Relaxed structures from a DFT study of an In dangling bond (backed by two P and one O) near the interface of Al2O3 on In-terminated InP(001)

They can include metastable forms and reference structures, such as a clean host or a free molecule. Learned potentials proposed many of the starting structures, and made any amorphous part.

A reaction's end (Al58FH2In56O98P48, net moment 1 μB), relaxed in r2SCAN:
263
Lattice="11.8136 0 0 0 11.8136 0 0.3338 0.4991 31.6408" pbc="T T T"
In 6.465 5.74 0.012
In 0.507 0.147 0.094
O 7.899 10.867 0.115
In 8.987 3.07 0.157
In 2.766 3.327 0.232
In 11.498 6.32 0.177
In 6.067 0.057 0.431
In 8.929 9.251 0.929
In 2.94 9.105 1.018
P 4.522 4.78 1.534
P 7.409 1.799 1.698
P 10.286 4.666 1.696
P 1.546 1.738 1.825
P 1.355 7.426 1.842
P 7.313 7.51 1.767
P 10.648 10.804 1.868
P 4.553 10.663 2.042
In 5.891 3.3 3.135
In 8.963 0.332 3.203
In 11.821 3.219 3.188
In 3.063 6.087 3.213
In 8.845 6.113 3.252
In 0.049 9.128 3.316
In 2.974 0.354 3.389
In 5.975 9.011 3.371
P 4.542 1.806 4.733
P 10.366 1.798 4.742
P 1.546 4.64 4.678
P 7.376 4.661 4.728
P 10.359 7.601 4.703
P 7.505 10.591 4.673
P 4.418 7.6 4.772
P 1.553 10.579 4.785
In 6.001 0.247 6.156
In 11.841 0.27 6.186
In 3.004 3.208 6.212
In 8.877 3.227 6.221
In 0.073 6.145 6.153
In 5.941 6.145 6.223
In 8.926 9.107 6.193
In 3.003 9.117 6.266
P 1.525 1.724 7.666
P 7.433 1.717 7.68
P 4.468 4.676 7.692
P 10.394 4.698 7.652
P 1.508 7.62 7.676
P 7.429 7.646 7.662
P 4.514 10.61 7.663
P 10.387 10.588 7.664
In 8.916 0.243 9.149
In 3.009 0.25 9.141
In 11.853 3.204 9.133
In 8.925 6.177 9.131
In 5.958 9.117 9.149
In 11.849 9.107 9.145
In 5.953 3.198 9.152
In 2.993 6.154 9.15
P 4.473 1.73 10.623
P 10.395 1.719 10.615
P 1.497 4.698 10.611
P 7.449 4.692 10.594
P 4.487 7.616 10.609
P 10.392 7.629 10.635
P 1.511 10.591 10.602
P 7.441 10.58 10.621
In 2.961 9.07 12.04
In 11.852 0.235 12.117
In 5.983 0.27 12.084
In 2.972 3.218 12.063
In 8.93 3.225 12.065
In 5.985 6.158 12.096
In 11.861 6.154 12.135
In 8.902 9.096 12.1
P 4.463 10.546 13.448
P 7.465 1.773 13.546
P 4.467 4.677 13.531
P 1.487 1.784 13.557
P 10.394 4.652 13.607
P 7.482 7.594 13.606
P 1.515 7.65 13.609
P 10.355 10.563 13.59
In 3.02 0.249 14.871
In 5.982 9.168 14.945
In 8.922 0.293 15.042
In 5.897 3.172 15.003
In 3.005 6.129 15.03
In 11.85 3.213 15.148
In 8.96 6.107 15.13
In 11.751 9.028 15.107
P 1.417 10.731 16.347
P 4.625 1.468 16.418
P 4.61 7.588 16.439
P 7.284 10.76 16.446
P 7.377 4.605 16.562
P 1.562 4.711 16.576
P 10.442 1.635 16.659
P 10.484 7.445 16.736
In 2.959 9.114 17.457
In 8.825 9.134 17.534
In 3.026 2.928 17.593
In 8.637 2.857 17.931
In 6.329 6.442 17.957
In 0.365 0.38 18.19
In 0.409 6.157 18.429
O 1.473 7.942 18.363
In 5.994 12.094 18.413
O 7.31 8.102 18.607
O 1.513 2.013 18.767
O 7.703 1.398 19.153
O 4.375 3.301 19.156
O 2.609 10.164 19.32
F 9.196 4.202 19.404
O 8.573 10.253 19.368
O 3.296 6.005 19.659
Al 1.261 8.98 19.746
O 4.304 0.65 19.791
O 5.568 10.179 19.824
O 0.666 4.585 19.919
Al 4.515 4.838 19.936
Al 7.104 9.284 19.913
O 5.997 5.828 19.967
O 11.361 9.327 19.983
O 11.525 11.756 20.117
Al 1.112 2.912 20.21
Al 10.056 10.647 20.319
Al 3.933 10.808 20.329
Al 4.305 2.209 20.716
H 8.786 3.627 20.71
O 11.713 6.967 20.654
Al 7.907 1.403 20.94
O 11.453 2.421 21.037
Al 3.029 6.811 21.143
O 2.228 8.337 21.108
O 6.234 2.305 21.173
O 2.541 2.885 21.247
O 9.488 0.441 21.336
Al 0.415 5.51 21.385
O 7.119 8.229 21.39
O 8.726 3.056 21.545
Al 6.135 6.734 21.524
Al 10.922 8.342 21.51
O 4.587 4.07 21.562
O 9.525 9.555 21.625
Al 11.376 0.738 21.784
O 3.171 10.637 22.017
O 4.48 6.913 22.144
O 7.247 11.982 22.126
Al 10.408 3.243 22.189
O 2.066 5.643 22.15
Al 6.224 3.775 22.265
O 4.248 1.198 22.356
O 10.925 4.9 22.429
O 1.214 0.857 22.59
Al 2.961 4.059 22.605
O 6.802 5.441 22.574
O 9.814 7.386 22.645
Al 2.121 9.252 22.64
Al 8.422 8.573 22.686
O 0.298 9.071 22.684
Al 5.912 1.068 22.84
Al 8.918 11.523 23.009
Al 2.841 12.123 23.012
O 10.802 11.469 23.228
O 10.977 2.3 23.518
O 6.435 2.685 23.613
Al 10.198 6.029 23.669
O 1.561 3.7 23.789
O 2.833 8.086 23.801
O 4.138 4.706 23.856
O 8.48 9.996 23.866
Al 1.015 1.995 24.001
Al 3.767 6.544 23.961
O 7.554 7.708 24.029
Al 11.733 10.226 23.999
O 8.772 1.155 24.131
Al 7.164 6.024 24.268
O 1.748 10.322 24.26
O 8.869 5.188 24.44
O 6.112 0.424 24.589
O 2.762 1.223 24.561
O 11.671 6.354 24.62
Al 7.273 1.738 24.828
Al 1.123 5.085 24.892
O 5.257 6.816 24.874
Al 10.242 1.633 25.127
Al 2.357 8.96 25.27
Al 8.124 8.96 25.298
Al 4.968 4.588 25.426
O 6.719 4.764 25.435
O 2.586 5.907 25.379
O 10.947 9.563 25.426
O 12.029 1.393 25.451
O 6.308 9.559 25.584
O 9.396 7.585 25.762
Al 8.456 4.135 25.911
Al 11.318 7.763 25.894
O 10.155 3.32 25.996
Al 3.654 1.4 26.089
O 4.558 2.979 26.148
Al 5.363 8.155 26.062
Al 6.039 11.234 26.066
O 7.767 2.506 26.268
O 1.201 8.303 26.399
O 3.688 8.732 26.381
O 9.671 0.462 26.486
O 0.997 4.268 26.475
O 4.527 11.807 26.743
O 8.541 9.726 26.903
Al 10.223 10.519 26.902
Al 0.723 0.96 27.038
O 4.456 5.333 27.046
Al 2.58 5.068 27.172
O 11.053 6.531 27.215
O 2.36 1.438 27.332
Al 11.366 3.582 27.267
Al 9.289 6.647 27.253
O 6.522 7.452 27.252
O 12.023 11.161 27.265
O 8.608 5.051 27.45
O 6.9 12.085 27.406
Al 8.383 1.291 27.611
Al 2.561 8.077 27.774
Al 4.787 3.639 27.918
O 11.498 1.984 28.064
O 1.889 6.414 28.12
Al 5.522 6.332 28.293
Al 7.617 8.865 28.263
O 3.046 3.785 28.399
O 10.769 9.421 28.429
Al 5.359 12.143 28.543
O 4.866 2.057 28.623
Al 12.048 6.129 28.578
O 4.117 7.541 28.572
O 6.04 9.697 28.609
O 6.129 4.628 28.664
O 8.803 7.479 28.67
O 8.531 2.68 28.777
O 11.638 4.425 28.84
Al 0.372 10.353 28.799
Al 7.86 4.262 28.926
O 1.967 9.515 28.874
Al 3.047 1.913 28.967
O 9.196 12.124 29.037
O 3.662 11.938 29.347
Al 10.642 1.218 29.446
Al 5.144 8.568 29.58
Al 9.973 8.403 29.692
O 11.437 7.115 29.818
O 8.433 9.548 29.769
O 6.112 7.115 29.931
O 11.77 11.702 29.92
Al 2.993 10.501 29.988
Al 8.031 11.218 30.009
O 6.431 12.025 30.021
O 1.713 2.146 30.155
Al 0.553 3.495 30.196
O 8.12 4.858 30.618
O 10.896 2.485 30.744
O 4.154 9.383 30.729
H 4.265 2.983 30.872
O 1.278 4.75 31.196
O 10.36 8.469 31.436
O 2.094 10.841 31.448

A reaction's end (Al58FH2In56O98P48, net moment 1 μB), relaxed in r2SCAN under constraints:
263
Lattice="11.8136 0 0 0 11.8136 0 0.3338 0.4991 31.6408" pbc="T T T"
In 6.454 5.728 -0.001
In 0.507 0.142 0.076
In 8.983 3.06 0.141
O 7.896 10.861 0.105
In 2.76 3.315 0.217
In 11.497 6.308 0.163
In 6.065 0.048 0.423
In 8.925 9.243 0.912
In 2.939 9.093 1.005
P 4.522 4.762 1.538
P 7.414 1.785 1.697
P 10.288 4.652 1.689
P 1.551 1.723 1.819
P 1.358 7.411 1.838
P 7.318 7.495 1.763
P 10.651 10.788 1.861
P 4.557 10.646 2.038
In 5.9 3.286 3.136
In 8.97 0.317 3.199
In 11.827 3.206 3.181
In 3.069 6.076 3.212
In 8.852 6.099 3.247
In 0.053 9.114 3.311
In 2.981 0.339 3.385
In 5.983 8.996 3.367
P 4.552 1.786 4.738
P 10.378 1.78 4.743
P 1.555 4.624 4.682
P 7.389 4.645 4.733
P 10.37 7.583 4.709
P 7.514 10.575 4.679
P 4.429 7.584 4.777
P 1.562 10.562 4.787
In 6.013 0.231 6.166
In 11.854 0.254 6.189
In 3.016 3.192 6.215
In 8.894 3.208 6.223
In 0.086 6.127 6.161
In 5.955 6.13 6.227
In 8.939 9.091 6.198
In 3.016 9.102 6.268
P 1.542 1.705 7.677
P 7.454 1.698 7.692
P 4.486 4.657 7.701
P 10.413 4.673 7.666
P 1.529 7.601 7.688
P 7.446 7.626 7.673
P 4.529 10.588 7.679
P 10.405 10.569 7.675
In 8.941 6.153 9.14
In 3.027 0.234 9.153
In 8.938 0.224 9.164
In 5.976 3.18 9.161
In 11.878 3.184 9.151
In 3.016 6.136 9.163
In 5.979 9.097 9.166
In 11.868 9.086 9.155
P 4.501 1.709 10.635
P 10.421 1.696 10.639
P 1.529 4.676 10.632
P 7.467 4.673 10.615
P 4.515 7.589 10.633
P 10.418 7.597 10.643
P 1.532 10.57 10.618
P 7.465 10.559 10.641
In 11.882 0.213 12.143
In 6.009 0.255 12.104
In 3.018 3.204 12.082
In 8.954 3.207 12.086
In 6.01 6.132 12.132
In 2.987 9.051 12.055
In 8.93 9.061 12.106
In 11.885 6.128 12.152
P 4.495 10.521 13.464
P 1.533 1.766 13.567
P 7.486 1.76 13.568
P 4.512 4.643 13.581
P 10.421 4.631 13.628
P 1.544 7.626 13.621
P 7.517 7.569 13.631
P 10.381 10.524 13.596
In 3.063 12.046 14.885
In 8.938 0.261 15.041
In 3.038 6.114 15.045
In 6.005 9.135 14.967
In 5.986 3.181 15.087
In 11.792 9.015 15.119
In 11.866 3.165 15.156
In 8.984 6.074 15.167
P 4.653 1.46 16.438
P 1.462 10.714 16.354
P 7.299 10.741 16.448
P 4.645 7.551 16.465
P 10.48 1.566 16.619
P 1.58 4.686 16.57
P 7.504 4.557 16.657
P 10.518 7.441 16.741
In 3.003 9.097 17.462
In 8.835 9.105 17.547
In 3.032 2.904 17.625
In 6.392 6.39 17.976
In 0.379 0.366 18.186
In 8.9 2.87 18.191
O 1.483 7.958 18.348
In 6.01 0.295 18.438
In 0.524 6.143 18.456
O 7.296 8.106 18.596
O 1.494 2.015 18.776
O 7.719 1.325 19.145
O 4.379 3.317 19.153
O 2.622 10.162 19.304
O 8.584 10.24 19.355
O 3.215 5.965 19.679
Al 1.265 8.992 19.739
O 4.279 0.667 19.761
O 5.577 10.219 19.79
O 0.609 4.578 19.909
Al 7.102 9.289 19.907
Al 4.478 4.836 19.974
O 5.927 5.862 19.956
O 11.365 9.338 19.967
O 11.508 11.779 20.106
Al 1.074 2.908 20.224
F 8.783 5.299 20.209
Al 10.054 10.661 20.317
Al 3.928 10.831 20.32
O 11.733 6.967 20.639
Al 4.317 2.221 20.723
H 8.648 4.475 20.704
Al 7.907 1.437 20.939
O 11.377 2.455 21.013
O 6.202 2.222 21.119
O 2.228 8.347 21.096
O 2.535 2.924 21.226
Al 2.993 6.804 21.159
O 9.48 0.465 21.336
Al 0.375 5.494 21.395
O 7.095 8.243 21.384
Al 6.122 6.732 21.523
Al 10.917 8.34 21.491
O 8.546 3.13 21.586
O 4.659 4.033 21.576
O 9.521 9.557 21.609
Al 11.333 0.782 21.795
O 3.151 10.646 21.997
Al 6.461 3.72 22.144
O 4.458 6.901 22.136
O 7.246 11.976 22.125
Al 10.253 3.247 22.155
O 2.033 5.636 22.156
O 4.223 1.188 22.34
O 10.88 4.884 22.424
O 1.195 0.889 22.555
Al 2.981 4.063 22.601
O 6.813 5.448 22.554
O 9.816 7.395 22.635
Al 2.11 9.259 22.628
Al 8.417 8.573 22.673
O 0.29 9.075 22.665
Al 5.896 1.068 22.811
Al 8.895 11.527 23.003
Al 2.813 12.13 22.997
O 10.787 11.471 23.219
O 10.929 2.292 23.467
O 6.433 2.683 23.567
Al 10.177 6.027 23.653
O 1.55 3.705 23.778
O 2.821 8.095 23.79
O 4.092 4.727 23.87
O 8.476 9.993 23.855
Al 0.982 2.017 23.97
Al 3.754 6.551 23.973
O 7.553 7.708 24.017
Al 11.716 10.224 23.98
O 8.75 1.138 24.14
O 1.732 10.329 24.242
Al 7.14 6.026 24.25
O 8.852 5.194 24.438
O 2.737 1.217 24.547
O 6.08 0.437 24.578
O 11.653 6.357 24.603
Al 7.249 1.748 24.803
Al 1.112 5.094 24.873
O 5.256 6.842 24.853
Al 10.22 1.635 25.104
Al 2.343 8.969 25.257
Al 8.118 8.96 25.286
O 12.007 1.41 25.424
Al 4.966 4.541 25.395
O 6.706 4.759 25.418
O 2.554 5.938 25.384
O 10.938 9.562 25.411
O 6.306 9.567 25.576
O 9.388 7.588 25.756
Al 8.441 4.135 25.896
Al 11.307 7.762 25.878
O 10.14 3.319 25.98
Al 5.356 8.165 26.049
Al 6.03 11.242 26.05
Al 3.64 1.381 26.067
O 4.557 2.949 26.132
O 7.749 2.505 26.252
O 1.189 8.31 26.39
O 3.678 8.74 26.367
O 9.668 0.464 26.48
O 0.984 4.271 26.457
O 4.516 11.797 26.739
O 8.536 9.726 26.894
Al 10.215 10.519 26.885
Al 0.708 0.964 27.007
O 4.45 5.314 27.012
Al 2.57 5.073 27.148
Al 11.355 3.583 27.247
O 11.044 6.528 27.201
Al 9.28 6.644 27.239
O 6.515 7.453 27.239
O 12.015 11.164 27.243
O 2.347 1.428 27.314
O 8.595 5.049 27.438
O 6.889 12.084 27.399
Al 8.373 1.29 27.592
Al 2.552 8.074 27.754
Al 4.774 3.63 27.898
O 11.494 1.986 28.049
O 1.882 6.412 28.111
Al 5.514 6.321 28.264
Al 7.615 8.862 28.252
O 3.033 3.78 28.375
O 10.767 9.421 28.417
O 4.113 7.533 28.546
Al 5.35 12.142 28.532
O 4.853 2.055 28.619
O 6.117 4.621 28.646
Al 12.041 6.125 28.56
O 6.04 9.69 28.611
O 8.799 7.475 28.661
O 8.524 2.677 28.764
O 11.63 4.422 28.826
Al 0.37 10.354 28.776
Al 3.035 1.906 28.944
Al 7.848 4.257 28.91
O 1.962 9.512 28.86
O 9.188 12.123 29.028
O 3.653 11.933 29.338
Al 10.637 1.214 29.426
Al 5.137 8.553 29.565
Al 9.973 8.399 29.678
O 11.434 7.108 29.807
O 8.434 9.543 29.763
O 6.096 7.097 29.921
O 11.77 11.701 29.903
Al 2.988 10.493 29.975
Al 8.024 11.214 29.995
O 6.422 12.021 30.015
O 1.714 2.146 30.148
Al 0.548 3.492 30.178
O 8.107 4.845 30.609
O 10.893 2.479 30.73
O 4.144 9.368 30.715
H 4.275 2.996 30.861
O 1.271 4.741 31.189
O 10.359 8.458 31.427
O 2.094 10.833 31.441

A reaction's end (Al58FH2In56O98P48, net moment 1 μB), relaxed in r2SCAN:
263
Lattice="11.8136 0 0 0 11.8136 0 0.3338 0.4991 31.6408" pbc="T T T"
In 6.463 5.712 0.012
In 0.506 0.139 0.076
In 8.991 3.046 0.148
O 7.881 10.856 0.113
In 2.759 3.305 0.22
In 11.505 6.296 0.171
In 6.056 0.053 0.422
In 8.919 9.236 0.9
In 2.938 9.095 1.016
P 4.509 4.77 1.537
P 7.401 1.791 1.697
P 10.277 4.654 1.696
P 1.533 1.729 1.824
P 1.348 7.42 1.845
P 7.303 7.502 1.761
P 10.634 10.797 1.85
P 4.545 10.661 2.043
In 5.885 3.297 3.13
In 8.956 0.325 3.19
In 11.814 3.215 3.182
In 3.059 6.086 3.21
In 8.836 6.11 3.241
In 0.037 9.131 3.3
In 2.964 0.351 3.384
In 5.97 9.008 3.361
P 4.528 1.809 4.731
P 10.352 1.798 4.74
P 1.534 4.644 4.677
P 7.364 4.667 4.728
P 10.345 7.61 4.694
P 7.492 10.596 4.672
P 4.407 7.607 4.773
P 1.535 10.583 4.784
In 5.989 0.256 6.149
In 11.872 6.157 6.136
In 11.828 0.279 6.182
In 2.994 3.215 6.205
In 8.868 3.234 6.213
In 5.93 6.153 6.219
In 8.916 9.116 6.184
In 2.989 9.125 6.258
P 10.379 4.719 7.644
P 1.511 1.739 7.667
P 7.415 1.732 7.679
P 4.451 4.688 7.693
P 1.485 7.634 7.671
P 7.416 7.662 7.66
P 4.494 10.626 7.66
P 10.369 10.601 7.666
In 2.996 0.269 9.138
In 8.899 0.262 9.142
In 5.939 3.213 9.149
In 11.848 3.239 9.119
In 2.964 6.165 9.138
In 8.909 6.193 9.124
In 5.945 9.139 9.137
In 11.833 9.123 9.141
P 4.457 1.752 10.627
P 10.375 1.766 10.591
P 1.486 4.715 10.629
P 7.429 4.718 10.594
P 4.455 7.641 10.583
P 10.375 7.645 10.639
P 1.488 10.615 10.601
P 7.416 10.609 10.62
In 2.95 9.095 12.026
In 5.968 0.302 12.093
In 11.843 0.306 12.082
In 2.968 3.237 12.082
In 8.917 3.256 12.061
In 5.931 6.178 12.067
In 11.839 6.175 12.143
In 8.878 9.118 12.083
P 4.43 10.583 13.445
P 7.444 1.823 13.549
P 10.306 10.663 13.525
P 1.481 1.801 13.572
P 4.472 4.691 13.551
P 10.387 4.661 13.625
P 7.4 7.64 13.564
P 1.525 7.663 13.602
In 3.029 0.291 14.907
In 8.816 6.081 15.028
In 5.921 9.203 14.954
In 11.83 9.225 14.95
In 8.893 0.352 15.051
In 5.907 3.209 15.06
In 2.989 6.117 15.055
In 11.852 3.216 15.185
P 10.224 7.787 16.342
P 4.595 7.59 16.443
P 1.443 10.762 16.386
P 7.149 10.899 16.418
P 4.62 1.515 16.457
P 7.406 4.619 16.636
P 1.56 4.706 16.6
P 10.438 1.628 16.666
H 10.829 6.939 17.415
In 2.896 9.041 17.48
In 8.653 9.29 17.508
In 3.019 2.954 17.674
In 6.298 6.461 17.998
In 8.762 2.92 18.059
In 0.356 0.397 18.241
O 1.418 7.871 18.372
In 5.976 0.374 18.492
In 0.417 6.003 18.619
O 7.259 8.153 18.606
O 1.509 2.014 18.824
O 7.757 1.401 19.149
O 4.419 3.282 19.182
F 9.715 4.217 19.263
O 2.597 10.104 19.32
O 8.573 10.26 19.393
O 3.38 5.967 19.699
O 4.245 0.649 19.769
Al 1.248 8.9 19.776
O 5.577 10.233 19.83
Al 4.59 4.788 20.021
O 6.067 5.798 19.982
Al 7.092 9.301 19.963
O 11.35 9.272 20.005
O 0.822 4.551 20.091
O 11.53 11.727 20.141
Al 1.127 2.854 20.319
Al 3.904 10.803 20.329
Al 10.073 10.62 20.352
Al 4.347 2.187 20.779
O 11.789 6.931 20.781
Al 7.937 1.384 20.97
O 11.382 2.414 21.009
O 6.216 2.122 21.131
O 2.264 8.298 21.118
Al 3.081 6.779 21.175
O 9.498 0.42 21.348
O 2.604 2.855 21.302
O 7.123 8.215 21.404
Al 0.469 5.467 21.534
O 4.746 3.984 21.608
Al 6.185 6.683 21.561
Al 10.925 8.307 21.553
O 9.523 9.533 21.648
O 8.491 3.023 21.702
Al 11.328 0.77 21.839
O 3.134 10.615 22.001
Al 10.225 3.237 22.107
Al 6.667 3.634 22.134
O 7.27 11.901 22.14
O 2.152 5.638 22.236
O 4.532 6.886 22.168
O 4.253 1.106 22.366
O 10.892 4.85 22.453
O 1.203 0.863 22.571
Al 3.06 4.026 22.637
O 6.894 5.402 22.571
Al 2.129 9.222 22.642
O 9.807 7.362 22.669
Al 8.42 8.546 22.713
O 0.31 9.053 22.701
Al 5.924 1.015 22.826
Al 8.909 11.477 23.027
Al 2.818 12.092 23.024
O 10.797 11.44 23.248
O 10.925 2.26 23.438
O 6.455 2.632 23.579
Al 10.193 5.99 23.676
O 1.559 3.697 23.777
O 2.852 8.077 23.812
O 4.126 4.697 23.906
O 8.488 9.955 23.894
Al 0.988 2.009 23.968
Al 3.762 6.515 23.981
O 7.545 7.676 24.047
Al 11.745 10.21 24.011
O 8.76 1.084 24.165
Al 7.174 5.982 24.27
O 1.762 10.318 24.264
O 8.877 5.17 24.476
O 6.1 0.394 24.598
O 2.747 1.216 24.557
O 11.676 6.336 24.611
Al 7.263 1.71 24.821
Al 1.131 5.069 24.894
O 5.255 6.792 24.892
Al 10.231 1.609 25.098
Al 8.12 8.928 25.318
Al 2.369 8.95 25.276
O 12.016 1.397 25.422
Al 4.992 4.545 25.427
O 2.571 5.911 25.409
O 10.956 9.541 25.432
O 6.732 4.733 25.45
O 6.311 9.536 25.603
O 9.399 7.569 25.774
Al 8.459 4.103 25.92
Al 11.324 7.744 25.89
O 10.154 3.291 25.986
Al 3.652 1.378 26.076
Al 5.366 8.129 26.067
Al 6.037 11.213 26.071
O 4.57 2.945 26.159
O 7.764 2.473 26.269
O 1.207 8.29 26.402
O 3.695 8.72 26.394
O 9.686 0.443 26.499
O 0.996 4.248 26.475
O 4.525 11.79 26.754
O 8.545 9.703 26.919
Al 10.225 10.499 26.899
Al 0.716 0.95 27.007
O 4.463 5.303 27.049
Al 2.583 5.056 27.166
O 11.06 6.51 27.211
O 12.034 11.148 27.25
O 2.354 1.42 27.321
Al 11.362 3.563 27.256
Al 9.295 6.622 27.255
O 6.528 7.432 27.265
O 6.897 12.06 27.418
O 8.62 5.023 27.46
Al 8.385 1.264 27.604
Al 2.564 8.056 27.773
Al 4.784 3.618 27.921
O 11.505 1.969 28.059
O 1.893 6.395 28.13
Al 5.524 6.305 28.292
Al 7.626 8.837 28.275
O 3.04 3.766 28.399
O 10.778 9.409 28.432
Al 5.351 12.134 28.539
O 4.859 2.043 28.643
Al 12.052 6.108 28.573
O 4.121 7.518 28.575
O 6.058 9.672 28.64
O 6.133 4.603 28.671
O 8.815 7.456 28.678
O 8.544 2.654 28.781
O 11.632 4.407 28.836
Al 0.381 10.344 28.785
Al 7.863 4.236 28.926
O 1.97 9.496 28.876
Al 3.038 1.893 28.952
O 9.19 12.099 29.043
O 3.653 11.92 29.345
Al 10.635 1.201 29.431
Al 5.145 8.541 29.588
Al 9.988 8.384 29.691
O 11.444 7.095 29.817
O 8.446 9.524 29.789
O 6.108 7.086 29.941
O 11.774 11.692 29.909
Al 2.992 10.481 29.986
Al 8.016 11.194 30.002
O 6.418 12.01 30.022
O 1.722 2.137 30.163
Al 0.551 3.479 30.185
O 8.118 4.832 30.623
O 10.9 2.463 30.741
O 4.15 9.361 30.733
H 4.291 2.973 30.896
O 1.27 4.733 31.197
O 10.371 8.444 31.442
O 2.094 10.83 31.449
